DFT results

1. amorphous SiO2 with 4.1 Si-CH3 per nm², etch step (*O)3Si(CH3) + HF(g) + H2O(g) → (*O)3SiF + CH4(g) + H2O(g) (HF replacing CH3, with H2O as the proton's relay), Si site with initial d(Si–O) = 1.62, 1.64, 1.67 Å and d(Si–C) = 1.85 Å, 1.45 nm² supercell: r²SCAN+rVV10 (remark: one patch of a glass that a learned potential made; one site of one small amorphous model) Bader charge of the reacting Si atom at the transition state 3.26 e, Bader charge of the reacting C atom at the transition state -0.71 e, Bader charge of the reacting F atom at the transition state -0.87 e, Bader charge of the reacting O atom at the transition state -1.14 e
2. amorphous Si3N4 film surface with NH2 and NH site densities of 4.3 and 4.3 nm⁻², respectively, reaction NH2* + Si(nBu)(OH)3 → C4H11O3Si* + NH3 (Si(nBu)(OH)3 = butyltrihydroxysilane), supercell area of 1.16 nm²: r²SCAN+rVV10 (remark: one patch of a glass that a learned potential made; the slab has a lower form) Bader charge of the reacting Si atom at the transition state 3.21 e, Bader charge of the reacting N atom at the transition state -1.43 e, Bader charge of the reacting O atom at the transition state -1.58 e, Bader charge of the reacting H atom at the transition state 0.52 e
3. H-covered (0001) face of 4H-SiC, reaction AlCH3(g) + H* → AlH(CH3)* (insertion in a surface bond) at a surface Si atom, surface supercell of 0.98 nm²: r²SCAN+rVV10 Bader charge of the reacting Si atom at the transition state 2.67 e, Bader charge of the reacting H atom at the transition state -0.88 e, Bader charge of the reacting Al atom at the transition state 1.15 e
4. W(110) (clean surface), reaction SiMe3Cl → SiC3H9* + Cl* (SiMe3Cl = chlorotrimethylsilane), supercell area of 1.13 nm²: r²SCAN+rVV10 Bader charge of the reacting Si atom at the transition state 2.66 e, Bader charge of the reacting Cl atom at the transition state -0.75 e
5. a-Al2O3 slab with 7.2 surface OH per nm², reaction O-H* + SiHCl3 → O-SiCl3* + H2, supercell area of 1.11 nm²: r²SCAN+rVV10 (remark: one patch of a glass that a learned potential made; other bonds change too; the slab has a lower form) Bader charge of the reacting Si atom at the transition state 3.06 e
6. bare Ru(0001), reaction SiMe2Cl2 → SiC2H6* + Cl* + Cl* (SiMe2Cl2 = dichlorodimethylsilane), 1.01 nm² cell: r²SCAN+rVV10 Bader charge of the reacting Si atom at the transition state 2.75 e
7. clean iridium (111) surface, reaction Cl* + SiMe3* → SiMe3Cl (ligand's removal by a reducing agent's fragment; following SiMe3Cl → SiMe3* + Cl*; the grafted Si is bonded to one Ir of the surface), surface supercell of 1.02 nm²: r²SCAN+rVV10 Bader charge of the reacting Si atom at the transition state 2.65 e, Bader charge of the reacting Cl atom at the transition state -0.54 e
8. (2×1)-O/Mo(110) with 1/2 ML of O at 3-fold sites, reaction SiMe3(NMe2) → SiMe3* + NMe2* (SiMe3(NMe2) = (dimethylamino)trimethylsilane), supercell area of 1.12 nm²: r²SCAN+rVV10 Bader charge of the reacting Si atom at the transition state 2.96 e, Bader charge of the reacting N atom at the transition state -1.23 e